1T-silicon ditelluride in P-3m1, No. 164, +2.4% [1-100] uniaxial strain by DFT (LDA) → density of states within about 0.2 eV of the Fermi level 0.474 states/eV per atom, mean Fermi velocity 5.417 10⁵ m/s, energy relative to the unstrained cell 2.770 meV/atom, uniaxial stress, positive in tension 1.139 GPa
Sn2SrRb2Te4 in C2/m, No. 12 by hybrid DFT (HSE06) → density 4.710 g/cm³, mean distance to the nearest neighbour 3.116 Å, lattice constant a 18.94 Å, lattice constant b 4.494 Å, lattice constant c 9.425 Å, β of the conventional cell 117.8 °
InAlCuAgTe4 in I-4, No. 82 by HSE03 → calculated band gap 0.83 eV
ZnNi4Pt in Cmmm, No. 65, ferromagnetic configuration by r²SCAN-L → net moment 0.35 μB per atom
GaInLu4N2 in P-6m2, No. 187, at the lattice parameters of Y4InGaN2 by r²SCAN+SOC → density of states within about 0.2 eV of the Fermi level 0.469 states/eV per atom
C6F6 in P21/c by PET-MAD-S 1.6+D3(BJ) (machine-learned potential) → shear modulus (Hill average) 3.68 GPa, Young's modulus (Hill average) 9.76 GPa, Poisson's ratio (Hill average) 0.325
Gd2Rh3Al in R-3m by DFT (PBEsol) → net moment 2.34 μB per atom
PtMo2W in Amm2, No. 38 by DFT (r2SCAN) → density of states within about 0.2 eV of the Fermi level 0.767 states/eV per atom